Simulation summary

formula; case; theory; remark; stable charge across the gap of In0.5Ga0.5As [e]
oxygen vacancy near the interface of (110)-oriented In0.5Ga0.5As with Al2O3; 1.8 Å into the amorphous Al2O3 from interface 2, the lower (110) face of In0.5Ga0.5As against Al2O3, at a site bonded to 3 Al; TASK; "one site in one model; shallow levels aren't counted"; 0.00